Computed values

r2SCAN+rVV10 run on CuSnF6 in P-1, -1.5% uniaxial strain along [010] finished: total magnetic moment per atom = 0.12 μB/atom
r2SCAN meta-GGA run on rhombohedral V3Co4Zn in R-3m, #166 finished: total magnetic moment per atom = 0.62 μB/atom